According to rev-vdW-DF2, the reaction TiCpNCl* → TiCpCl* + N* on N/Ti-terminated TiN(100) has a Ti-N bond length in the transition state (breaking bond) of 2.94 Å, a rigid-slab imaginary frequency at the first-order saddle point, given as a positive number of 107 cm^-1, a net charge on the adsorbate at the saddle point (Bader partitioning) of -0.62 e and a zero-point vibrational energy correction to the forward reaction barrier of -0.04 eV.